{"compound": "CaAu4P2", "space_group": "Cmmm", "method": "r²SCAN", "atomic volume [Å³/atom]": 18.4}
{"compound": "TiPtS2Se2", "space_group": "P-3m1, trigonal", "system": "cell parameters taken from TiSnS2Se2", "method": "rev-vdW-DF2", "remark": "doubtful: the gap is so narrow that the bands may be crossed or inverted", "calculated lowest direct bandgap [eV]": 0.082}
{"compound": "BaSr3Ce2O6", "space_group": "C2", "method": "r²SCAN", "D(E) averaged from about 0.4 eV below to about 0.4 eV above EF [states/eV per atom]": 0.405, "degree of spin polarisation around EF [%]": 35.50, "max. atomic spin moment ms [Bohr magnetons]": 0.966}
{"compound": "MgCdZn2O4", "space_group": "Pm, monoclinic", "system": "+2% biaxial (010) strain at constant perpendicular cell length", "method": "PBEsol", "average nearest-neighbour interatomic distance [Å]": 2.014, "shortest Mg–neighbor distance in the first coordination shell [Å]": 1.954, "longest Mg bond length in the first coordination shell [Å]": 2.034}